Relaxed structures from a DFT study of a neutral Bi atom on As's site in clean GaAs(110)

They can include metastable forms and reference structures, such as a clean host or a free molecule. Learned potentials proposed many of the starting structures, and made any amorphous part.

A slab (As53BiGa54H12), relaxed in r2SCAN+rVV10 with the first 24 atoms held:
120
Lattice="11.9806 0 0 0 11.2954 0 0 0 30" pbc="T T F"
H 0 0.529 6.033
H 3.994 0.529 6.033
H 7.987 0.529 6.033
H 1.997 3.73 6
H 5.99 3.73 6
H 9.984 3.73 6
H 0 6.176 6.033
H 3.994 6.176 6.033
H 7.987 6.176 6.033
H 1.997 9.378 6
H 5.99 9.378 6
H 9.984 9.378 6
As 0 1.412 7.282
As 3.994 1.412 7.282
As 7.987 1.412 7.282
Ga 1.997 2.824 7.282
Ga 5.99 2.824 7.282
Ga 9.984 2.824 7.282
As 0 7.06 7.282
As 3.994 7.06 7.282
As 7.987 7.06 7.282
Ga 1.997 8.472 7.282
Ga 5.99 8.472 7.282
Ga 9.984 8.472 7.282
Ga 0 5.566 9.231
Ga 3.994 5.566 9.232
Ga 7.987 5.566 9.231
Ga 0 11.213 9.231
Ga 3.994 11.214 9.233
Ga 7.987 11.213 9.231
As 1.997 4.154 9.3
As 5.99 4.154 9.3
As 9.984 4.155 9.299
As 1.997 9.802 9.3
As 5.99 9.802 9.3
As 9.984 9.802 9.3
As 0 1.325 11.243
As 3.994 1.324 11.247
As 7.987 1.325 11.243
As 0 6.973 11.243
As 3.993 6.972 11.244
As 7.987 6.973 11.243
Ga 1.997 2.736 11.281
Ga 5.99 2.737 11.281
Ga 9.984 2.736 11.279
Ga 1.997 8.384 11.28
Ga 5.99 8.384 11.28
Ga 9.984 8.384 11.279
Ga 0.001 5.564 13.248
Ga 7.986 5.564 13.248
Ga 0 11.21 13.248
Ga 7.987 11.21 13.248
As 1.997 4.152 13.267
As 5.99 4.152 13.267
As 9.984 4.152 13.264
Ga 3.993 5.564 13.25
As 1.997 9.799 13.266
As 5.99 9.799 13.266
As 9.984 9.799 13.264
Ga 3.993 11.212 13.255
Ga 9.984 2.733 15.25
As 0.002 1.324 15.252
As 3.993 1.323 15.263
As 7.985 1.324 15.252
Ga 1.998 2.736 15.256
Ga 5.989 2.736 15.256
As 0.001 6.972 15.252
As 3.994 6.971 15.256
As 7.986 6.972 15.252
Ga 1.998 8.385 15.255
Ga 5.989 8.385 15.255
Ga 9.984 8.383 15.253
As 1.998 4.152 17.246
As 5.989 4.152 17.246
As 9.984 4.153 17.234
As 1.998 9.803 17.244
As 5.989 9.803 17.244
As 9.984 9.806 17.236
Ga 0.001 5.563 17.257
Ga 3.994 5.566 17.266
Ga 7.986 5.563 17.257
Ga 0.001 11.215 17.26
Ga 3.993 11.218 17.279
Ga 7.986 11.215 17.26
Ga 1.994 2.735 19.233
Ga 5.993 2.735 19.232
Ga 9.984 2.74 19.218
Ga 1.995 8.382 19.224
Ga 5.992 8.381 19.224
Ga 9.984 8.39 19.217
As 3.994 1.317 19.3
As 7.989 1.315 19.271
As 11.979 1.315 19.271
As 3.994 6.957 19.281
As 7.991 6.966 19.261
As 11.977 6.966 19.261
As 1.986 4.174 21.228
As 6.002 4.174 21.228
As 9.984 4.179 21.214
As 1.992 9.815 21.223
As 5.995 9.815 21.223
As 9.984 9.815 21.222
Ga 3.994 5.584 21.347
Ga 7.99 5.603 21.321
Ga 11.978 5.603 21.32
Ga 7.991 11.242 21.332
Ga 11.977 11.242 21.332
Ga 3.994 11.23 21.358
Ga 9.984 2.345 22.774
Ga 1.994 7.987 22.799
Ga 5.993 7.987 22.799
Ga 9.984 7.99 22.8
Ga 1.902 2.414 22.877
Ga 6.085 2.414 22.876
As 8.034 1.155 23.483
As 11.933 1.155 23.483
As 3.994 6.811 23.49
As 7.99 6.802 23.479
As 11.978 6.802 23.479
Bi 3.994 1.091 23.867

A slab (As53BiGa54H12), relaxed in r2SCAN+rVV10 with the first 24 atoms held:
120
Lattice="11.9806 0 0 0 11.2954 0 0 0 30" pbc="T T F"
H 0 0.529 6.033
H 3.994 0.529 6.033
H 7.987 0.529 6.033
H 1.997 3.73 6
H 5.99 3.73 6
H 9.984 3.73 6
H 0 6.176 6.033
H 3.994 6.176 6.033
H 7.987 6.176 6.033
H 1.997 9.378 6
H 5.99 9.378 6
H 9.984 9.378 6
As 0 1.412 7.282
As 3.994 1.412 7.282
As 7.987 1.412 7.282
Ga 1.997 2.824 7.282
Ga 5.99 2.824 7.282
Ga 9.984 2.824 7.282
As 0 7.06 7.282
As 3.994 7.06 7.282
As 7.987 7.06 7.282
Ga 1.997 8.472 7.282
Ga 5.99 8.472 7.282
Ga 9.984 8.472 7.282
Ga 0 5.565 9.231
Ga 3.993 5.567 9.233
Ga 7.987 5.567 9.233
Ga 0 11.214 9.231
Ga 3.994 11.213 9.231
Ga 7.987 11.213 9.231
As 1.997 4.154 9.301
As 5.99 4.155 9.298
As 9.983 4.154 9.301
As 1.996 9.803 9.299
As 5.99 9.802 9.3
As 9.984 9.803 9.299
As 0 1.326 11.243
As 3.994 1.324 11.244
As 7.986 1.324 11.244
As 0 6.971 11.244
As 3.994 6.974 11.246
As 7.987 6.974 11.247
Ga 1.998 2.736 11.281
Ga 5.99 2.737 11.276
Ga 9.982 2.736 11.281
Ga 1.996 8.384 11.277
Ga 5.99 8.385 11.282
Ga 9.984 8.384 11.277
Ga 0 5.557 13.247
Ga 0 11.212 13.248
As 2 4.152 13.267
As 5.99 4.153 13.259
As 9.98 4.152 13.267
Ga 3.994 5.567 13.254
Ga 7.986 5.567 13.255
As 1.996 9.799 13.262
As 5.99 9.799 13.269
As 9.984 9.799 13.262
Ga 3.994 11.211 13.251
Ga 7.987 11.211 13.251
As 0 1.338 15.245
Ga 5.99 2.741 15.246
Ga 1.991 8.378 15.245
Ga 9.989 8.378 15.245
As 3.995 1.323 15.258
As 7.985 1.323 15.258
Ga 2.002 2.739 15.258
Ga 9.978 2.739 15.258
As 0 6.962 15.251
As 3.994 6.971 15.266
As 7.987 6.971 15.266
Ga 5.99 8.383 15.259
As 5.99 4.15 17.238
As 1.998 4.157 17.25
As 9.983 4.156 17.249
As 1.976 9.805 17.22
As 5.99 9.8 17.247
As 10.004 9.805 17.22
Ga 0 5.566 17.268
Ga 3.993 5.565 17.281
Ga 7.988 5.565 17.281
Ga 0 11.24 17.254
Ga 3.979 11.197 17.258
Ga 8.001 11.198 17.258
Ga 5.99 2.663 19.169
Ga 2.005 2.756 19.243
Ga 9.976 2.756 19.243
Ga 1.974 8.393 19.199
Ga 5.99 8.385 19.233
Ga 10.007 8.393 19.2
As 0 1.343 19.272
As 3.975 1.293 19.268
As 8.006 1.293 19.268
As 0 6.944 19.287
As 3.973 6.988 19.281
As 8.008 6.988 19.281
As 1.977 9.822 21.195
As 5.99 9.821 21.225
As 10.004 9.823 21.195
As 1.985 4.17 21.273
As 9.996 4.17 21.273
Ga 3.98 11.218 21.33
Ga 8.001 11.218 21.33
Ga 0 11.261 21.319
Bi 5.991 4.156 21.393
Ga 0 5.585 21.372
Ga 3.857 5.731 21.406
Ga 8.124 5.731 21.406
Ga 2.008 2.323 22.845
Ga 9.973 2.323 22.845
Ga 1.972 8.067 22.845
Ga 10.009 8.067 22.845
Ga 5.991 8.037 22.85
Ga 5.991 2.1 23.054
As 0 1.138 23.49
As 0 6.833 23.505
As 3.908 0.992 23.558
As 8.073 0.992 23.558
As 3.957 6.916 23.568
As 8.024 6.917 23.568

A slab (As53BiGa54H12), relaxed in r2SCAN+rVV10 with the first 24 atoms held:
120
Lattice="11.9806 0 0 0 11.2954 0 0 0 30" pbc="T T F"
H 0 0.529 6.033
H 3.994 0.529 6.033
H 7.987 0.529 6.033
H 1.997 3.73 6
H 5.99 3.73 6
H 9.984 3.73 6
H 0 6.176 6.033
H 3.994 6.176 6.033
H 7.987 6.176 6.033
H 1.997 9.378 6
H 5.99 9.378 6
H 9.984 9.378 6
As 0 1.412 7.282
As 3.994 1.412 7.282
As 7.987 1.412 7.282
Ga 1.997 2.824 7.282
Ga 5.99 2.824 7.282
Ga 9.984 2.824 7.282
As 0 7.06 7.282
As 3.994 7.06 7.282
As 7.987 7.06 7.282
Ga 1.997 8.472 7.282
Ga 5.99 8.472 7.282
Ga 9.984 8.472 7.282
Ga -0.001 5.567 9.232
Ga 3.994 5.568 9.234
Ga 7.988 5.567 9.232
Ga 0.001 11.212 9.231
Ga 3.994 11.21 9.224
Ga 7.986 11.212 9.231
As 1.996 4.157 9.3
As 5.991 4.157 9.3
As 9.984 4.153 9.301
As 1.997 9.799 9.301
As 5.99 9.799 9.301
As 9.984 9.802 9.301
As 0.004 1.325 11.243
As 3.994 1.328 11.226
As 7.983 1.325 11.243
As 3.993 6.972 11.249
As 7.988 6.972 11.246
As 11.979 6.972 11.246
Ga 1.997 2.739 11.28
Ga 5.99 2.739 11.28
Ga 9.984 2.729 11.277
Ga 1.996 8.384 11.284
Ga 5.991 8.384 11.284
Ga 9.984 8.386 11.283
Ga 7.994 5.554 13.246
Ga 11.973 5.554 13.246
Ga 3.993 11.216 13.224
As 1.996 4.149 13.272
As 5.991 4.149 13.272
As 9.984 4.138 13.264
Ga 3.993 5.56 13.255
As 1.997 9.799 13.271
As 5.989 9.8 13.271
As 9.984 9.814 13.262
Ga 0.004 11.217 13.252
Ga 7.983 11.217 13.252
As 3.993 1.326 15.223
As 8.01 6.972 15.241
As 11.957 6.972 15.241
Ga 1.979 8.359 15.247
Ga 6.008 8.359 15.247
As 7.989 1.327 15.263
As 11.979 1.327 15.263
Ga 1.992 2.739 15.268
Ga 5.995 2.738 15.268
Ga 9.984 2.744 15.27
As 3.993 6.969 15.26
Ga 9.984 8.407 15.251
Ga 3.993 11.112 17.138
As 1.974 4.193 17.238
As 6.013 4.193 17.238
As 1.972 9.763 17.235
As 6.015 9.763 17.235
As 9.984 4.163 17.262
Ga 3.994 5.577 17.28
Ga 8.002 5.6 17.268
Ga 11.965 5.6 17.268
As 9.984 9.807 17.256
Ga 0.002 11.22 17.272
Ga 7.985 11.22 17.272
Ga 9.984 2.733 19.242
Ga 9.984 8.397 19.248
Bi 3.994 1.278 19.343
As 8.011 1.311 19.296
As 11.957 1.311 19.296
Ga 1.866 2.843 19.252
Ga 6.122 2.843 19.252
As -0.001 6.974 19.306
As 3.994 6.965 19.298
As 7.988 6.974 19.306
Ga 2.004 8.393 19.26
Ga 5.983 8.393 19.26
As 9.984 4.176 21.245
As 1.97 4.207 21.282
As 6.018 4.207 21.282
As 1.978 9.774 21.312
As 6.009 9.774 21.312
As 9.984 9.822 21.257
Ga 3.994 5.596 21.359
Ga 8.009 5.621 21.39
Ga 11.959 5.621 21.39
Ga 0.004 11.241 21.369
Ga 7.983 11.241 21.369
Ga 3.994 11.129 21.603
Ga 1.999 2.354 22.843
Ga 5.988 2.354 22.843
Ga 9.984 2.352 22.825
Ga 1.968 7.938 22.876
Ga 6.019 7.938 22.876
Ga 9.984 8.016 22.864
As -0.001 1.167 23.512
As 7.988 1.167 23.512
As 3.994 6.776 23.529
As 3.994 1.221 23.642
As 8.026 6.789 23.564
As 11.942 6.788 23.564

A slab (As53BiGa54H12), relaxed in r2SCAN+rVV10 with the first 24 atoms held:
120
Lattice="11.9806 0 0 0 11.2954 0 0 0 30" pbc="T T F"
H 0 0.529 6.033
H 3.994 0.529 6.033
H 7.987 0.529 6.033
H 1.997 3.73 6
H 5.99 3.73 6
H 9.984 3.73 6
H 0 6.176 6.033
H 3.994 6.176 6.033
H 7.987 6.176 6.033
H 1.997 9.378 6
H 5.99 9.378 6
H 9.984 9.378 6
As 0 1.412 7.282
As 3.994 1.412 7.282
As 7.987 1.412 7.282
Ga 1.997 2.824 7.282
Ga 5.99 2.824 7.282
Ga 9.984 2.824 7.282
As 0 7.06 7.282
As 3.994 7.06 7.282
As 7.987 7.06 7.282
Ga 1.997 8.472 7.282
Ga 5.99 8.472 7.282
Ga 9.984 8.472 7.282
Ga 0 5.561 9.229
Ga 3.992 5.569 9.234
Ga 7.988 5.569 9.234
Ga 0 11.215 9.234
Ga 3.993 11.214 9.233
Ga 7.988 11.214 9.233
As 1.999 4.155 9.3
As 5.99 4.16 9.288
As 9.981 4.155 9.3
As 1.996 9.801 9.302
As 5.99 9.801 9.303
As 9.985 9.801 9.302
As 0 1.34 11.24
As 3.994 1.325 11.247
As 7.987 1.325 11.247
As 0 6.959 11.244
Ga 2.001 2.743 11.283
Ga 5.99 2.74 11.257
Ga 9.98 2.742 11.283
As 3.992 6.971 11.251
As 7.988 6.971 11.251
Ga 1.989 8.376 11.278
Ga 5.99 8.383 11.286
Ga 9.992 8.376 11.278
As 5.99 4.152 13.236
Ga 0 11.238 13.248
Ga 3.975 11.188 13.24
Ga 8.005 11.188 13.24
As 1.995 4.154 13.276
As 9.985 4.154 13.276
Ga 0 5.571 13.266
Ga 3.989 5.566 13.264
Ga 7.992 5.566 13.264
As 1.972 9.802 13.253
As 5.99 9.798 13.272
As 10.008 9.802 13.253
Ga 5.99 2.627 15.129
As 3.967 1.284 15.247
As 8.013 1.284 15.247
As 3.969 7.014 15.25
As 8.012 7.014 15.25
As 0 1.332 15.272
Ga 2 2.744 15.267
Ga 9.981 2.744 15.267
As 0 6.978 15.276
Ga 1.978 8.417 15.257
Ga 5.99 8.395 15.274
Ga 10.003 8.417 15.257
Bi 5.99 4.147 17.283
As 1.973 4.155 17.268
As 10.008 4.155 17.268
Ga 0 5.567 17.289
Ga 3.856 5.685 17.293
Ga 8.125 5.685 17.293
As 1.991 9.811 17.272
As 5.99 9.807 17.27
As 9.99 9.811 17.272
Ga 0 11.231 17.291
Ga 3.994 11.217 17.294
Ga 7.987 11.217 17.294
As 0 1.322 19.313
As 3.966 1.272 19.347
As 8.015 1.272 19.347
Ga 2.001 2.743 19.263
Ga 9.98 2.743 19.263
As 0 6.969 19.303
As 3.968 7.01 19.334
As 8.013 7.01 19.334
Ga 1.976 8.421 19.284
Ga 5.99 8.401 19.262
Ga 10.005 8.421 19.284
Ga 5.99 2.63 19.437
As 1.998 4.175 21.262
As 5.99 4.177 21.349
As 9.983 4.175 21.262
As 1.968 9.814 21.307
As 5.99 9.821 21.278
As 10.013 9.814 21.307
Ga 0 5.595 21.365
Ga 3.987 5.599 21.376
Ga 7.994 5.599 21.376
Ga 3.97 11.211 21.407
Ga 8.011 11.211 21.407
Ga 0 11.267 21.397
Ga 5.99 7.987 22.848
Ga 5.99 2.342 22.902
Ga 2 2.358 22.853
Ga 9.98 2.358 22.853
Ga 1.982 7.971 22.864
Ga 9.999 7.971 22.864
As 0 1.189 23.542
As 3.982 1.156 23.542
As 7.998 1.156 23.542
As 0 6.765 23.54
As 3.992 6.804 23.532
As 7.989 6.804 23.532

A slab (As53BiGa54H12), relaxed in r2SCAN+rVV10 with the first 24 atoms held:
120
Lattice="11.9806 0 0 0 11.2954 0 0 0 30" pbc="T T F"
H 0 0.529 6.033
H 3.994 0.529 6.033
H 7.987 0.529 6.033
H 1.997 3.73 6
H 5.99 3.73 6
H 9.984 3.73 6
H 0 6.176 6.033
H 3.994 6.176 6.033
H 7.987 6.176 6.033
H 1.997 9.378 6
H 5.99 9.378 6
H 9.984 9.378 6
As 0 1.412 7.282
As 3.994 1.412 7.282
As 7.987 1.412 7.282
Ga 1.997 2.824 7.282
Ga 5.99 2.824 7.282
Ga 9.984 2.824 7.282
As 0 7.06 7.282
As 3.994 7.06 7.282
As 7.987 7.06 7.282
Ga 1.997 8.472 7.282
Ga 5.99 8.472 7.282
Ga 9.984 8.472 7.282
Ga 0 5.575 9.242
Ga 3.987 5.569 9.241
Ga 7.994 5.569 9.241
Ga 0 11.233 9.236
Ga 3.977 11.195 9.222
Ga 8.004 11.195 9.222
As 1.994 4.155 9.306
As 5.99 4.158 9.283
As 9.987 4.155 9.306
As 1.976 9.806 9.292
As 5.99 9.802 9.303
As 10.004 9.806 9.292
As 3.968 1.287 11.237
As 8.013 1.287 11.237
Ga 5.99 2.633 11.168
As 3.968 7.014 11.236
As 8.013 7.014 11.236
As 0 1.333 11.262
Ga 2 2.746 11.293
Ga 9.981 2.746 11.293
As 0 6.976 11.265
Ga 1.977 8.416 11.284
Ga 5.99 8.395 11.295
Ga 10.003 8.416 11.284
As 1.972 4.152 13.293
Bi 5.99 4.151 13.314
As 10.008 4.152 13.293
Ga 0 5.564 13.277
Ga 3.855 5.683 13.277
Ga 8.126 5.683 13.277
As 1.99 9.806 13.295
As 5.99 9.801 13.291
As 9.99 9.806 13.296
Ga 0 11.226 13.278
Ga 3.993 11.211 13.278
Ga 7.987 11.211 13.278
As 0 1.332 15.293
As 3.968 1.283 15.321
As 8.013 1.283 15.321
Ga 2 2.743 15.296
Ga 9.98 2.742 15.296
As 0 6.978 15.288
As 3.967 7.016 15.316
As 8.014 7.016 15.317
Ga 1.977 8.418 15.313
Ga 5.99 8.395 15.289
Ga 10.004 8.418 15.313
Ga 5.99 2.626 15.458
As 1.996 4.157 17.287
As 5.99 4.155 17.348
As 9.985 4.157 17.287
Ga 0 5.573 17.301
Ga 3.989 5.569 17.306
Ga 7.992 5.569 17.306
As 1.972 9.805 17.316
As 5.99 9.801 17.291
As 10.009 9.805 17.316
Ga 0 11.242 17.323
Ga 3.975 11.191 17.332
Ga 8.005 11.191 17.332
As 0 1.334 19.332
As 3.994 1.317 19.33
As 7.987 1.317 19.33
Ga 2.002 2.746 19.279
Ga 5.99 2.746 19.329
Ga 9.979 2.746 19.279
As 0 6.944 19.331
As 3.993 6.959 19.326
As 7.988 6.959 19.326
Ga 1.988 8.374 19.287
Ga 5.99 8.381 19.273
Ga 9.993 8.374 19.287
As 2.002 4.169 21.289
As 5.99 4.172 21.33
As 9.979 4.169 21.289
As 1.994 9.817 21.282
As 5.99 9.82 21.274
As 9.987 9.817 21.282
Ga 0 5.581 21.395
Ga 3.993 5.595 21.396
Ga 7.988 5.595 21.396
Ga 0 11.242 21.385
Ga 3.991 11.238 21.387
Ga 7.99 11.238 21.387
Ga 1.999 2.336 22.861
Ga 5.99 2.331 22.886
Ga 9.981 2.336 22.861
Ga 1.994 7.993 22.861
Ga 5.99 7.997 22.856
Ga 9.987 7.993 22.861
As 3.989 1.143 23.545
As 7.991 1.143 23.545
As 0 1.154 23.538
As 0 6.804 23.54
As 3.993 6.816 23.542
As 7.988 6.816 23.542
